Simulation summary

With HSE06-D3(BJ)//r2SCAN+rVV10, we obtain for the etch step F2(g) → 2 F (together on 1 Hf), with the surface's Hf-O and O-O formed, and O-Hf parted (F2 breaking its F-F bond) on bare amorphous HfO₂ surface (1.19 nm² surface cell) (remark: not checked against measurements; one patch of a glass that a learned potential made; other bonds change too) a reaction energy ΔE_r from the isolated reactants to the product of -3.70 eV.